First-principles data

DD-RSH-CAM run on rutile titanium(IV) oxide (space group P4_2/mnm, No. 136), As(O) center (remark: this charge state isn't settled) finished: nearest-neighbour As–O distance, charge state +7 = 1.65 angstrom, off-centre displacement of the As atom at charge +7 = 1.68 angstrom
DD-RSH-CAM run on monoclinic gallium sesquioxide, As(O) center, 4i lattice site, nearest-neighbour shell of 3 Ga atoms, mean separation 1.87 Å (remark: this charge state isn't settled) finished: nearest-neighbour As–O distance, charge state +7 = 1.70 angstrom, off-centre displacement of the As atom at charge +7 = 2.44 angstrom